DFT results

- tetragonal Li2BaGeO4 (space group #121): MACE-MPA-0 (machine-learned potential) average volume per atom 13.5 Å^3/atom
- tetragonal Ni6InGaN (space group #129): r2SCAN average volume per atom 11.3 Å^3/atom